DFT results

According to SevenNet-0 (machine-learned potential), TaRhCoHg [I-4m2] (remark: doubtful: it relaxed to a cell whose proportions differ from the given one's by over 8%) has a GH of 18.94 GPa, an E_Hill of 55.13 GPa, an elastic tensor component C11 of 256.2 GPa, an elastic tensor component C12 of 155.4 GPa, an elastic tensor component C13 of 206.9 GPa and an elastic tensor component C33 of 211.2 GPa.